DFT results

| Compound | Space group | Functional | γ_surf [J/m^2] |
|---|---|---|---|
| Sn4P3 (0001) | R-3m, No. 166 | r2SCAN | 0.3 |